Calculated properties

Crystal & Space group & Method & Result \\
\hline
MgCu$_2$SiSe$_2$S$_2$ & No. 5 & r2SCAN, of the electrons alone, at long wavelengths & birefringence 0.113; refractive index 2.568 \\
TlLiTe(001) surface & No. 129 & r2SCAN+rVV10 & surface energy σ 0.26 J/m2 \\